compound; symmetry; method; remark; ΔE_f [eV per atom]; experiment
orthorhombic NbTaGe; Fmmm; HSE06 hybrid DFT; -; -0.45; -
TaCu5Al4; P4/mmm; MS0; -; -0.23; -
cubic ordered Mg0.5Zn0.5TlF3; Fm-3m; PET-MAD-S 1.6 (machine-learned potential); -; -2.74; -
Cd6Te3S2Se; Cm; HSE06 hybrid DFT; -; -0.67; -
monoclinic NbTaCS2; C2/m; HSE06+D3(BJ); -; -1.13; -
tetragonal Pt2NbMg; P4/mmm; DFT (PBEsol); -; -0.76; -
rhombohedral In2LaCsI6; R3; PET-OMAD-S+D3(BJ) (machine-learned potential); -; -1.25; -
CaSnPb3S5; Imm2; r²SCAN+rVV10; -; -1.03; -
monoclinic AgPt3Pd; C2/c; BLYP; doubtful: it includes the strain energy of another functional's geometry; 0.08; -
In2PAs; Pmn21; r²SCAN+D4+SOC; doubtful: it includes the strain energy of another functional's geometry; -0.37; -
orthorhombic Ru2Zn3Y; Cmmm; r2SCAN meta-GGA; -; -0.25; -
trigonal SiAsH; P3m1; r²SCAN+rVV10; -; -0.03; -
trigonal CuLi3Ni8; P-3m1; DFT (PBEsol); -; 0.02; -
orthorhombic In2SrS2Se2; Cccm; rev-vdW-DF2; doubtful: it includes the strain energy of another functional's geometry; -1.09; -
orthorhombic IrY2Si; Amm2; PET-OMAD-S (machine-learned potential); -; -0.89; -
Y3Cu2; Cmmm; r2SCAN meta-GGA; -; -0.18; -
Cu3Al5; Fmm2; PET-OMAD-S (machine-learned potential); -; -0.10; -
cubic SnCu4Au; F-43m; r2SCAN meta-GGA; -; 0.03; -
rhombohedral SnMnBr6; R-3; HSE06 hybrid DFT; -; -0.90; -
monoclinic CrAsS4; C2/m; HSE06 hybrid DFT; doubtful: it includes the strain energy of another functional's geometry; -0.37; -
SrCaAu2; Amm2; DFT (PBEsol); -; -0.74; -
rhombohedral In5Ga2As2Sb5; R3m; DFT (PBEsol); -; -0.10; -
rhombohedral CdSiS3; R-3; PBEsol+D3(BJ); -; -0.68; -
B20 cobalt monosilicide; -; AM05; doubtful: it includes the strain energy of another functional's geometry; -0.80; formation enthalpy = -0.5198 eV/atom
orthorhombic CuAg2W; Pmmm; r2SCAN meta-GGA; -; 0.64; -
NdRhIn2; Cmcm; SevenNet-l3i5 (machine-learned potential); -; -0.63; -
Pt3TeS3Se2; P3m1; HSE06+D3(BJ); -; -0.47; -
monoclinic Al2PdCuHf2; C2/m; SevenNet-0 (machine-learned potential); -; -0.54; -
trigonal SnMgTe2; P3m1; r2SCAN meta-GGA; -; -0.61; -
trigonal Cr4W3Nb2; P-3m1; DFT (PBEsol); -; 0.03; -
hexagonal NiRhP; P-62m; OFR2; doubtful: it includes the strain energy of another functional's geometry; -0.59; -
monoclinic ZnSr5O6; C2/m; DFT (PBEsol); -; -2.48; -